- Sn2SiGe (space group P6_3mc, hexagonal): SCAN (remark: doubtful: it includes the strain energy of another functional's geometry) enthalpy of mixing ΔH_mix from the P63/mmc end members SnGe and SnSi 7.492 meV per atom